Calculated properties

At the r2SCAN level, NaZn4As3 in P-3m1, trigonal shows a computed band-gap energy of 0.6 eV.
According to r2SCAN, RhIrO4 in P2/c, monoclinic has a computed band-gap energy of 0.0 eV.
According to r2SCAN, ZrTi8 in P6/mmm, hexagonal has a computed band-gap energy of 0.0 eV.
At the r2SCAN level, CoMnS2 in R-3m shows a computed band-gap energy of 0.7 eV.